β-NaS, +2% biaxial strain in the (0001) plane
functional: PBE
electron effective mass: 0.58 m_e

Sc2O2Te in I4/mmm
functional: LAK
electron effective mass: 1.37 m_e

BN in Fmm2, -1.2% uniaxial strain along [100]
functional: rVV10
electron effective mass: 0.47 m_e

Sn2GeSiO8 in I-4, +1.5% biaxial strain in the (100) plane
functional: PBEsol
electron effective mass: 0.20 m_e

ordered Mg0.5Cd0.5GeP2 in I-4, +2.4% biaxial strain in the (001) plane
functional: vdW-DF
electron effective mass: 0.14 m_e

ordered GaP0.5As0.25Sb0.25 in Pmm2
functional: PBE
remark: doubtful: the gap is so narrow that the bands may be inverted
electron effective mass: 0.03 m_e

ordered Zr0.5Ti0.5O2 in C2/m, +1.6% uniaxial strain along [010]
functional: PBE
electron effective mass: 2.16 m_e

barium zirconium titanium oxide Ba3ZrTi2O9 in Amm2, +2% biaxial strain in the (100) plane
functional: WC
electron effective mass: 0.84 m_e

rock-salt CaO in Fm-3m
functional: PBEsol
electron effective mass: 0.56 m_e
experiment: CaO (phase not stated): electron mass 0.5 m_e (700 K, Hall mobility)

ordered K0.5Na0.5BiHf2O6 in Pmm2
functional: PBEsol
electron effective mass: 0.52 m_e

Ga6AsN5 in P31m
functional: PBE
electron effective mass: 0.11 m_e

Mg4GeBr4 in P-43m
functional: LDA
electron effective mass: 0.10 m_e

ordered Na0.5Li0.5NbO3 in R3, +2% biaxial strain in the (0001) plane, other dimensions held
functional: PBE
electron effective mass: 1.11 m_e

magnesium cadmium zinc oxide MgCdZnO3 in P3m1
functional: PBE
electron effective mass: 0.16 m_e

ordered In0.2Ga0.4Al0.4N in R3m
functional: WC
electron effective mass: 0.19 m_e

BiAlO3 in R3m
functional: r2SCAN
electron effective mass: 0.32 m_e